{"compound": "clean α-Al₂O₃(0001)", "system": "surface O atom (bonded to 3 Al, and to Ga of the adsorbate; 0.1 Å below the adsorbate-free surface's top heavy atom) beside intact adsorbed GaEt3, adsorbed at a surface density of 0.73 × 10¹⁴ per cm²", "method": "r²SCAN+rVV10", "remark": "at best metastable, as a reacted form is lower", "shortest O-Al bond distance [Å]": 1.79, "longest O–Al bond length [Å]": 1.97, "O–Ga bond length to the adsorbate [Å]": 2.02}